crystal	space group	theory	remark	result
zinc indium gallium oxide (ZnInGaO₄)	R3m	DFT (r2SCAN)	or more	effective hole mass m_h* along the direction of largest mass 50 mₑ
low-pressure Mg₃BN₃	-	DFT (r2SCAN)	or more	effective hole mass m_h* along the direction of largest mass 50 mₑ
Ca2(O2)F2	C2/m	r2SCAN+rVV10	or more	effective hole mass m_h* along the direction of largest mass 50 mₑ
bismuth scandium sulfide (BiSc₃S₆)	Pnma	r2SCAN+rVV10	-	effective hole mass m_h* along the direction of largest mass 1.88 mₑ; splitting between the top two valence bands at the VBM 0.14 eV; minimum splitting between the top two valence bands near the VBM 0.04 eV; energy separation between the VBM and the opposite-spin valence band edge 0.00 eV
delafossite CuGaO₂	R-3m	DFT (r2SCAN)	-	effective hole mass m_h* along the direction of largest mass 4.29 mₑ; splitting between the top two valence bands at the VBM 1.00 eV; minimum splitting between the top two valence bands near the VBM 0.71 eV; energy separation between the VBM and the opposite-spin valence band edge 0.00 eV
strontium nickel molybdenum oxide (Sr₂NiMoO₆)	I4/m	r2SCAN+U+rVV10	or more	effective hole mass m_h* along the direction of largest mass 50 mₑ
praseodymium copper sulfide (PrCuS₂)	P2₁/c	r2SCAN+rVV10	-	effective hole mass m_h* along the direction of largest mass 1.62 mₑ; splitting between the top two valence bands at the VBM 0.08 eV; minimum splitting between the top two valence bands near the VBM 0.00 eV; energy separation between the VBM and the opposite-spin valence band edge 0.00 eV
Mg2GeSiN4	Pmn21	a calculation of effective masses (r2SCAN on HSE06's structure, without spin-orbit coupling)	or more	effective hole mass m_h* along the direction of largest mass 50 mₑ
ordered Ge₀.₅Si₀.₅S₂	P2₁/c	DFT (r2SCAN)	or more	effective hole mass m_h* along the direction of largest mass 50 mₑ
Cu₂MgSiTe₄	I-42m	r2SCAN+rVV10	-	effective hole mass m_h* along the direction of largest mass 0.55 mₑ; splitting between the top two valence bands at the VBM 0.00 eV; minimum splitting between the top two valence bands near the VBM 0.00 eV; energy separation between the VBM and the opposite-spin valence band edge 0.00 eV
BiIn₈Ga₁₆Al₇O₄₈	C2	DFT (r2SCAN)	-	effective hole mass m_h* along the direction of largest mass 24.52 mₑ; splitting between the top two valence bands at the VBM 1.27 eV; minimum splitting between the top two valence bands near the VBM 0.92 eV; energy separation between the VBM and the opposite-spin valence band edge 0.00 eV
scandium gallium oxide (ScGaO₃)	C2/m	DFT (r2SCAN)	-	effective hole mass m_h* along the direction of largest mass 10.04 mₑ; splitting between the top two valence bands at the VBM 0.28 eV; minimum splitting between the top two valence bands near the VBM 0.22 eV; energy separation between the VBM and the opposite-spin valence band edge 0.00 eV
luzonite-type Ga₀.₇₅Al₀.₂₅As	-	r2SCAN+rVV10	-	effective hole mass m_h* along the direction of largest mass 0.40 mₑ; splitting between the top two valence bands at the VBM 0.00 eV; minimum splitting between the top two valence bands near the VBM 0.00 eV; energy separation between the VBM and the opposite-spin valence band edge 0.00 eV
bismuth nickel oxide (Bi₂NiO₆)	P4₂/mnm	r2SCAN+U	-	effective hole mass m_h* along the direction of largest mass 11.53 mₑ; splitting between the top two valence bands at the VBM 0.07 eV; minimum splitting between the top two valence bands near the VBM 0.00 eV; energy separation between the VBM and the opposite-spin valence band edge 0.00 eV
pyrite-type RuS₂	Pa-3	DFT (r2SCAN)	-	effective hole mass m_h* along the direction of largest mass 1.82 mₑ; splitting between the top two valence bands at the VBM 0.09 eV; minimum splitting between the top two valence bands near the VBM 0.00 eV; energy separation between the VBM and the opposite-spin valence band edge 0.00 eV
GaGeO₃	P-31m	DFT (r2SCAN)	-	effective hole mass m_h* along the direction of largest mass 1.94 mₑ; splitting between the top two valence bands at the VBM 0.99 eV; minimum splitting between the top two valence bands near the VBM 0.87 eV; energy separation between the VBM and the opposite-spin valence band edge 0.00 eV
AgAl₃As₂Te₂	P-4m2	r2SCAN+rVV10	or more	effective hole mass m_h* along the direction of largest mass 50 mₑ
silver zinc aluminum fluoride (Ag₂ZnAlF₇)	Imma	r2SCAN+rVV10	or more	effective hole mass m_h* along the direction of largest mass 50 mₑ
alpha-MnMoO₄	C2/m	r2SCAN+U+rVV10	or more	effective hole mass m_h* along the direction of largest mass 50 mₑ
BiCd2O2(AsO4)	Cmc21	r2SCAN+rVV10	or more	effective hole mass m_h* along the direction of largest mass 50 mₑ
Mg₈Ge₈As₁₂P₃N	C2	DFT (r2SCAN)	-	effective hole mass m_h* along the direction of largest mass 1.21 mₑ; splitting between the top two valence bands at the VBM 0.18 eV; minimum splitting between the top two valence bands near the VBM 0.10 eV; energy separation between the VBM and the opposite-spin valence band edge 0.00 eV
BaAgTeF	P4/nmm	r2SCAN+rVV10	-	effective hole mass m_h* along the direction of largest mass 41.26 mₑ; splitting between the top two valence bands at the VBM 0.00 eV; minimum splitting between the top two valence bands near the VBM 0.00 eV; energy separation between the VBM and the opposite-spin valence band edge 0.00 eV
rubidium platinum carbide (Rb₂PtC₂)	P-3m1	DFT (r2SCAN)	or more	effective hole mass m_h* along the direction of largest mass 50 mₑ
Y₁₈Cu₆TiSi₅S₄₂	R3	DFT (r2SCAN)	-	effective hole mass m_h* along the direction of largest mass 4.43 mₑ; splitting between the top two valence bands at the VBM 0.20 eV; minimum splitting between the top two valence bands near the VBM 0.00 eV; energy separation between the VBM and the opposite-spin valence band edge 0.00 eV
CaAl2Si2-type BaMg₂As₂	P-3m1	DFT (r2SCAN)	-	effective hole mass m_h* along the direction of largest mass 0.85 mₑ; splitting between the top two valence bands at the VBM 0.00 eV; minimum splitting between the top two valence bands near the VBM 0.00 eV; energy separation between the VBM and the opposite-spin valence band edge 0.00 eV
CaGaO₂Cl	C2/m	r2SCAN+rVV10	or more	effective hole mass m_h* along the direction of largest mass 50 mₑ
Ca₁₂Bi₇Ge₁₂SbO₄₈	R-3	DFT (r2SCAN)	-	effective hole mass m_h* along the direction of largest mass 25.07 mₑ; splitting between the top two valence bands at the VBM 0.53 eV; minimum splitting between the top two valence bands near the VBM 0.53 eV; energy separation between the VBM and the opposite-spin valence band edge 0.00 eV
Tl₂HgSiSe₄	I-42m	r2SCAN+rVV10	-	effective hole mass m_h* along the direction of largest mass 3.99 mₑ; splitting between the top two valence bands at the VBM 0.68 eV; minimum splitting between the top two valence bands near the VBM 0.47 eV; energy separation between the VBM and the opposite-spin valence band edge 0.00 eV
magnesium gallium oxide (Mg₂Ga₂O₅)	Ima2	r2SCAN+rVV10	or more	effective hole mass m_h* along the direction of largest mass 50 mₑ
barium bismuth oxide (Ba₂Bi₂O₅)	P2₁/c	DFT (r2SCAN)	-	effective hole mass m_h* along the direction of largest mass 2.18 mₑ; splitting between the top two valence bands at the VBM 0.15 eV; minimum splitting between the top two valence bands near the VBM 0.03 eV; energy separation between the VBM and the opposite-spin valence band edge 0.00 eV